Within r2SCAN+rVV10, Sn(110) on a GaGeTe(0001) substrate (remark: this method failed a lab check: work of separation) is found to have a work of interfacial separation of 0.29 J m⁻².
a-ZrO2 with a crystalline MoC overlayer, with 2 O/nm² at the interface was studied in r2SCAN with HSE06 band edges (remark: a learned potential made the glass; doubtful), where its p-type barrier height equals 3.886 eV.
a-ZrO2 with a crystalline MoNi overlayer, with 7 O/nm² at the interface was studied in DFT (r2SCAN) (remark: a learned potential made the glass; this method failed its lab check), where its metal gate effective work function equals 4.557 eV.
a-Y0.8Si0.2O1.6/4H-SiC was studied in r2SCAN with hybrid band edges (remark: a learned potential made the glass; this method failed a lab check: barrier for electrons), where its conduction band offset ΔE_c (positive if lower in 4H-SiC) equals 0.514 eV.
Within DFT (r2SCAN), ZrZn on CdSe(000-1) is found to have an interface energy of -0.24 J m⁻².
the KSb0.25Nb0.75O3/PbHfO3 interface, strained to BaTiO3 (001) was studied in a dielectric-dependent hybrid + spin-orbit coupling (remark: this method failed a lab check: barrier for electrons), where its conduction band offset ΔE_c (positive if lower in KSb0.25Nb0.75O3) equals 0.822 eV.
Ta2AlC(0001)/Ca2Ge(001) was studied in r2SCAN+rVV10 with HSE06 band edges (remark: this method failed a lab check: a barrier's change between two metals on one substrate), where its n-type barrier height equals 0.67 eV and its p-type barrier height equals 0.03 eV.
Within r2SCAN+rVV10, TbHg(110) on a Cu2ZnSnS4(100) substrate is found to have a smallest cross-interface atomic separation of 2.59 Å and an interfacial dipole of -0.88 eV.
Fd-3m PrMg2(110) on I-42d AgGaS2(101) was studied in r2SCAN+rVV10 with HSE06 band edges (remark: this method failed a lab check: a barrier's change between two metals on one substrate; 4f levels left out), where its n-type barrier height equals 0.34 eV and its p-type barrier height equals 1.94 eV.
a-Hf0.6Zr0.4O2/InGaAs2 was studied in DFT (r2SCAN) (remark: a learned potential made the glass; this method failed its lab check), where its volumetric mass density of the gate dielectric equals 7.466 g/cm³ and its gate dielectric optical permittivity ε_opt equals 4.256.
Ir(111) on LaPO4(001) (monazite structure) was studied in r2SCAN+rVV10 (remark: this method failed a lab check: a work of adhesion's change between two substrates), where its work of separation (WoS) equals 0.93 J m⁻², its W_ad (capped at 2γ_metal) equals 0.93 J m⁻² and its Young's contact angle equals 133 °.
Within r2SCAN+rVV10 with HSE06 band edges, Pt3Si(110)/hexagonal MoTe2(0001) (remark: this method failed a lab check: a barrier's change between two metals on one substrate) is found to have an n-type barrier height of 0.47 eV and a p-type barrier height of 0.74 eV.
Within DFT (r2SCAN), Sn in place of Si at the interface of MoSi2(001) on Si(110) (1.59×10¹⁴ per cm²) (remark: an idealized interface; this method failed its lab check) is found to have a change in electron barrier height upon doping of -0.07 eV.
Within DFT (r2SCAN), AuCu on InGaP2(001) is found to have an interface energy of 0.64 J m⁻².
Within DFT (r2SCAN), HfPt3 on InGaP2(001) is found to have an interface energy of 1.08 J m⁻².
Within r2SCAN+rVV10, NiTe2(0001) on a WSe2(0001) substrate is found to have a smallest cross-interface atomic separation of 3.65 Å and an interfacial dipole of 0.10 eV.